Formula & System & Functional & Remark & log10 of the rate constant in s⁻¹ at 100 °C & log10 of the rate constant in s⁻¹ at 200 °C & log10 of the rate constant in s⁻¹ at 300 °C & log10 of the rate constant in s⁻¹ at 400 °C \\
\hline
α-cristobalite SiO2(101) with 4.9 single silanols per nm² & reaction O-AlMe(OiPr)* → O-AlHMe* + Me2C=O (β-hydride elimination; following O-H* + AlMe2(OiPr) → O-AlMe(OiPr)* + CH4; the grafted Al is bonded to one O and one OH of the surface), 1.63 nm² cell & transition-state theory on ωB97M-V//r²SCAN+rVV10 & not checked against measurements; a higher saddle may lie on the way; the products lie above the transition state & -18.4 & -11.6 & -7.2 & -4.1 \\